DFT results

Compound & Space group & Method & Remark & Result \\
\hline
Co$_{5}$MnSe$_{8}$ & F-43m & DFT-r2SCAN & - & 1D u$_{rms}$(Co) at 0 K 0.039 Å; 1D u$_{rms}$(Mn) at 0 K 0.044 Å; 1D u$_{rms}$(Se) at 0 K 0.038 Å \\
ZrOTe & P4/nmm & r²SCAN + spin-orbit coupling & The undoped crystal's own electrons and holes change the coefficient by 10 μV/K or more up to 10¹⁸ per cm³ at 600 K and up to 10¹⁹ at 900 K, and the second set's often at heavier doping and lower temperature too. Those values hang on the gap, and on giving electrons and holes the same relaxation time. r2SCAN usually makes a gap too narrow. HSE06 gives these bands a gap of 1.03 eV & σ/τ (undoped, 600 K) 0.023 ×10¹⁸ per Ω m s; σ/τ (undoped, 900 K) 0.36 ×10¹⁸ per Ω m s \\